Within PBEsol, Sc$_{3}$Hf$_{5}$N$_{8}$ (No. 166) is found to have a volume of 11 Å³/atom. YCo(CN)$_{6}$ (No. 194) was studied in LDA, where its volume equals 21 Å³/atom. Within r2SCAN+U, Ba24RuV7O40 (I-4m2) is found to have a volume of 18 Å³/atom. MgPtIn$_{4}$ (No. 140) was studied in r2SCAN+rVV10, where its volume equals 22 Å³/atom.